Within DFT-r2SCAN, an O atom (bonded to 3 In; 2.83 Å from the defect) at an O vacancy holding one H (charge +1; as H on metal; the missing O was bonded to 3 In and 1 Ga; nearest metals Ga at 1.7 Å, In at 2.2 Å, In at 2.5 Å, Ga at 3.3 Å and In at 3.4 Å) in amorphous In-Ga oxide (In:Ga = 3:1) (remark: such values missed their lab check; a learned potential made the glass) is found to have a quadrupole coupling C_Q of ¹⁷O of 5.88 MHz and a field-gradient asymmetry η of 0.35.

hexagonal MgRh6P4 (#187) (r2SCAN-relaxed structure) was studied in DFT-HSE06, where its mean Fermi velocity equals 4.02 ×10⁵ m/s.